DFT results

* Ta diffusion along the Σ5 (210)[001] symmetric tilt grain boundary in bcc Mo: GGA-PBEsol (remark: the same calculation in r2SCAN missed its lab check; may depend on the cell's width) segregation energy referenced to the solute's lowest-energy site in bulk Mo (negative values favor segregation) -0.13 eV